Compound, Symmetry, Method, Lowest q = 0 optical phonon frequency ν_opt (minus sign if imaginary) [cm⁻¹]
ZnAsS3, C2/m, rVV10, 31.85